First-principles data

Q: What does MACE-MPA-0 (machine-learned potential) give for a (11-20)-oriented surface of ScY$_{2}$AlO$_{6}$ (P-6m2, #187) (film thickness 5.3 Å)?
A: The surface formation energy is 1.07 J/m2.

Q: What does GGA-PBEsol give for a (11-20)-oriented surface of wurtzite AlAs (P6$_{3}$mc, #186) (film thickness 10.0 Å)?
A: The average nearest-neighbour interatomic distance is 2.436 angstrom, the film thickness measured between the outermost atomic centers is 8.423 angstrom and the separation of the closest pair of atoms is 2.403 angstrom.

Task: estimate the GGA-PBEsol result for the huebnerite manganese(II) tungstate (001) surface (10.0 Å thin film).
Answer: average nearest-neighbour interatomic distance 1.862 angstrom, film thickness measured between the outermost atomic centers 9.462 angstrom and separation of the closest pair of atoms 1.778 angstrom

Q: What does PBE+D3 give for a (11-20)-oriented surface of GaAlN$_{2}$ (P3m1, #156) (film thickness 7.9 Å) (remark: doubtful: it includes the strain energy of another functional's geometry)?
A: The surface formation energy is 2.26 J/m2.

Task: estimate the HSE06@PBE result for a (110)-oriented surface of InP (film thickness 8.4 Å).
Answer: CBM depth below vacuum 3.84 eV
Experimentally, it has an electron affinity of 4.38 eV (single crystal, (110) face, photoelectric threshold minus gap).

Q: What does rigid-ion Morse (force field) give for a (10-10)-oriented surface of h-MgO (P6$_{3}$/mmc, #194) (film thickness 12.2 Å)?
A: The surface formation energy is 1.08 J/m2.
Experiment gives MgO (Fm-3m) a mean surface energy of 1 J/m² (298 K, in vacuum or inert gas).

Q: What does optB88-vdW give for Ag substituting for Pd in ThPd4Al8 (C2/m) (1 in 8) (remark: doubtful: it includes the strain energy of another functional's geometry)?
A: The substitution energy E$_{sub}$ is 1.65 eV.

Task: estimate the GGA-PBEsol result for a slab model of the (10-10) surface of CsY (≈8 Å thick, Cs → K substitution at the outermost Cs sites).
Answer: density of states within about 0.2 eV of the Fermi energy 1.669 states/eV per atom

Task: estimate the GGA-PBE result for a (110)-oriented surface of MnCo$_{2}$Ge (Fm-3m, #225) (film thickness 4.0 Å).
Answer: net magnetization 1.14 μ_B/atom

Q: What does DFT-LDA give for a neutral Te vacancy (site 2 of 2) in a sheet of MoTe2 (36-atom cell, Te-rich) (remark: doubtful: it includes the strain energy of another functional's geometry)?
A: The defect formation energy is 2.21 eV.

Q: What does GGA-PBEsol give for Mo substituting for Hf (next to 6 N) in Hf2NbCN2 (P3m1) (1 in 8)?
A: The substitution energy E$_{sub}$ is 3.13 eV.

Q: What does r²SCAN give for the V$_{Mg}$ (q = 0) defect (next to 3 Ge and 9 Mg) in Mg$_{5}$Ge (R32, #155) (periodic cell with 24 atoms)?
A: The density of states within about 0.4 eV of the Fermi energy is 0.393 states/eV per atom.

Task: estimate the GGA-PBEsol result for a (010)-oriented surface of Si$_{2}$GeC (Cm, #8) (film thickness 5.2 Å).
Answer: average nearest-neighbour interatomic distance 2.011 angstrom, film thickness measured between the outermost atomic centers 4.691 angstrom and separation of the closest pair of atoms 1.805 angstrom

Q: What does r²SCAN give for a (11-20)-oriented surface of CdZnO$_{2}$ (P3m1, #156) (film thickness 5.1 Å) (remark: doubtful: it includes the strain energy of another functional's geometry)?
A: The surface formation energy is 0.92 J/m2.

Q: What does GGA-PBEsol give for the (100) surface of In2GaAl2Sb5 (Imm2) (6.8 Å film)?
A: The CBM depth below vacuum is 4.44 eV.

Task: estimate the optB88-vdW result for a (010)-oriented surface of TiIrSi$_{2}$ (Pmc2$_{1}$, #26) (film thickness 4.6 Å).
Answer: work function Φ 5.01 eV

Q: What does revTPSS give for Pt3PdBi3Sb5 (P1)?
A: The density of states within about 0.4 eV of the Fermi energy is 0.334 states/eV per atom.

Q: What does PET-MAD-S 1.6 (machine-learned potential) give for the Ti$_{W}$ defect (next to 2 Ge and 8 Si) in W$_{2}$MoGe$_{2}$Si$_{4}$ (Fmm2, #42) (1 of 6 replaced)?
A: The substitution energy E$_{sub}$ is -0.49 eV.

Task: estimate the GGA-PBEsol result for a (010)-oriented surface of BiSbSe$_{3}$ (Cc, #9) (film thickness 11.2 Å).
Answer: CBM depth below vacuum 4.08 eV

Task: estimate the GGA-PBE result for In$_{3}$GaO$_{6}$ (R3, #146).
Answer: calculated max. energy gap near E$_{F}$ 1.217 eV and calculated ε(lowest unoccupied) − ε(highest occupied) 1.217 eV

Q: What does MACE-MPA-0 (machine-learned potential) give for S substituting for P in Al4PAs2Sb (Pmm2) (1 in 4)?
A: The substitution energy E$_{sub}$ is -0.20 eV.

Q: What does GGA-PBEsol give for the V$_{Ta}$ (q = 0) defect (site 2 of 3) in HfTaCN (P1, #1) (24-atom host supercell, chemical potentials taken from the elemental phases)?
A: The defect formation energy is 5.23 eV.

Q: What does RPBE give for CdTe?
A: The Hill shear modulus is 11.52 GPa, the modulus of elasticity (Hill average) is 30.22 GPa, the c$_{11}$ is 36.48 GPa, the c$_{12}$ is 21.92 GPa, the c$_{44}$ is 15.66 GPa and the Poisson's ratio (Voigt–Reuss–Hill average) is 0.312.
As measured, CdTe (F-43m) has a shear modulus of 14.2 GPa, a Young's modulus of 35.9 GPa (ceramic, 298 K, hot pressed), a C11 of 53.3 GPa (single crystal, 293 K, ultrasonic), a C12 of 36.5 GPa (zinc blende), a C44 of 20.4 GPa (cubic) and a Poisson's ratio of 0.41 (zincblende).

Q: What does revPBE+D3(BJ) give for In$_{2}$GaAl$_{2}$P$_{5}$ (R3m, #160) (remark: doubtful: it includes the strain energy of another functional's geometry)?
A: The ΔH$_{f}$ is -0.34 eV/atom.